monoclinic CsHgBrI$_{2}$(010) (P2$_{1}$/m), 13.4 Å slab
functional: LDA
CBM depth below vacuum: 4.0 eV

monoclinic Ta$_{2}$Nb$_{4}$C$_{3}$ (tantalum niobium carbide) (Cm), molybdenum-on-niobium substitution (site 4 of 4), substituted fraction x = 1/12
functional: r2SCAN
lattice parameter along the a axis: 11.28 Å
length of lattice vector b: 3.119 Å
lattice constant c: 7.329 Å
average of the 3 shortest interatomic distances from the doping site: 2.162 Å
relative change in volume per atom: -0.709 %